Simulation summary

monoclinic HfO<sub>2</sub>, Zr-vacancy pair (Zr<sub>Hf</sub>–V<sub>O</sub>), O site, CN = 4 (Hf), d<sub>avg</sub> = 2.20 Å, M = 0 μB (q = 0), 1 μB (q = -1)
functional: r²SCAN
remark: such barriers missed their lab check, and real ones can be far lower
classical capture barrier from the configuration-coordinate curves (electron capture at charge 0): 0.06 eV